Simulation summary

rock-salt ZrN(001) surface in Fm-3m, 9.1 Å thick film
functional: DFT (PBE)
remark: doubtful: it includes the strain energy of another functional's geometry
surface energy: 1.42 J/m2